First-principles data

Compound	Symmetry	Case	Theory	Remark	Electron band mass [m₀]
ScInGe2Al2O8	Pm	at 3 GPa	DFT-PBE	doubtful	0.94
ZrSi<sub>4</sub>GeN<sub>8</sub>	I-4	-0.8% equibiaxial strain in (001)	GFN1-xTB (tight binding)	-	3.70